DFT results

NiS6Ta2, neutral missing sulfur atom (next to 1 Ni and 2 Ta) in a sheet, 27-atom cell
functional: DFT-PBEsol
density of states within about 0.4 eV of the Fermi level: 0.259 states/eV per atom

CaFeGe2Ir (I-4m2)
functional: PET-OMat-S (machine-learned potential)
volume: 17.6 Å³/atom

MgZn2Zr, slab cut parallel to the (110) plane, about 12 Å thick
functional: DFT (LDA)
work function: 3.87 eV

MAX-phase GaNTi2, molybdenum atom occupying a titanium lattice site, 1 in 16
functional: rev-vdW-DF2
density of states within about 0.4 eV of the Fermi level: 0.450 states/eV per atom

LiO2V (I4_1/amd), neutral missing oxygen atom, 32-atom cell
functional: DFT-PBEsol
density of states within about 0.4 eV of the Fermi level: 0.470 states/eV per atom
spin polarisation near the Fermi level: -1.74 %
net spin moment of the cell: 0.674 μB
largest spin moment on one atom: 1.247 μB

α-lead(II) oxide (P4/nmm), zirconium atom occupying a lead lattice site, 1 in 16
functional: mBEEF
calculated widest gap near the Fermi level: 1.573 eV
calculated gap between filled and empty levels: 0.000 eV
experiment: undoped PbO (α-PbO litharge, tetragonal, P4/nmm): band gap 1.92 eV

C7NV8W4Zr4 (Fmm2)
functional: DFT-PBEsol
density of states within about 0.4 eV of the Fermi level: 0.508 states/eV per atom
energy of mixing from ZrV2WN2 and ZrV2WC2 in the Pmma structure: 9.082 meV/atom

B3Hf6N2 (C2/m)
functional: DFT-HSE06
calculated band gap: 0.00 eV